DFT results

With r²SCAN+U+rVV10, we obtain for In2MnBr6Cl2 (C2/m, no. 12) a conduction-band density-of-states effective mass of 0.44 m_0, a conduction band effective density of states Nc at 300 K of 7.4e+18 cm^-3, an energy of the next same-spin conduction band above the lowest conduction band of 0.62 eV, a mh* of 17 m_0, a hole DOS mass mdh of 9.6 m_0 and an effective density of states in the valence band at 300 K of 7.5e+20 cm^-3.
Calculations on Sn2CaSb (P4/mmm, no. 123) with r²SCAN+rVV10 yield an average volume per atom of 27 A^3/atom.
Calculations on Ba5SiBi2 (Pnma, no. 62) with r²SCAN+rVV10 yield an energy separation between the two highest valence bands of 0.00 eV.
With DFT-HSE06, we obtain for C10H10O5Pb (P-1, no. 2) a computed minimum direct band gap of 4.81 eV, a computed band gap in the presence of spin-orbit coupling of 4.65 eV and a computed SOC-corrected minimum direct gap of 4.79 eV.
Calculations on Ga4CoTi5 (P4/mmm, no. 123) with DFT-r2SCAN yield a n(Ti 3d) per atom summed over filled states of 3.0, a band center ε_3d − EF of occupied Ti states of -1.61 eV, a n(Co 3d) per atom summed over filled states of 7.8, a band center ε_3d − EF of occupied Co states of -2.32 eV, a n(Ga 4s) per atom summed over filled states of 1.1 and a band center ε_4s − EF of occupied Ga states of -6.97 eV.
With DFT-r2SCAN, we obtain for Ni5Al3 (Cmmm) a D(EF) of 0.47 per eV per atom.
With DFT-r2SCAN, we obtain for GaCr2V3 (P4/mmm, no. 123) a D(EF) of 0.68 per eV per atom.
With DFT-r2SCAN, we obtain for Pd8La2B (Amm2, no. 38) an average volume per atom of 18 A^3/atom.
With r²SCAN with spin–orbit coupling, we obtain for BaV2F12 (C2) a r2SCAN Eg w/ SOC of 3.48 eV.
Calculations on TiIn3Mg2S8 (R-3m, no. 166) with DFT-r2SCAN yield a principal component of the electric field gradient at the magnesium site of 0.31 ×10²¹ V/m², an asymmetry parameter of the electric field gradient at Mg of 0.00, an abs(CQ) for Mg of 1.48 MHz, a highest nuclear quadrupole resonance frequency of magnesium of 0.445 MHz, a principal component of the electric field gradient at the indium site of -2.02 ×10²¹ V/m² and an asymmetry parameter of the electric field gradient at In of 0.14.
With DFT-r2SCAN, we obtain for In3O3(PO4) (R3m) an avg. Bader charge (In) of 2.01 e, an avg. Bader charge (P) of 3.88 e and an avg. Bader charge (O) of -1.42 e.
With DFT-r2SCAN, we obtain for SnPtBaSi2 (I4mm, no. 107) an optical absorption per unit volume of a small spherical particle in water between 400 and 700 nm of 14 μm²/μm³ and an optical absorption per unit volume of a small spherical particle in water between 700 and 1350 nm of 6.3 μm²/μm³.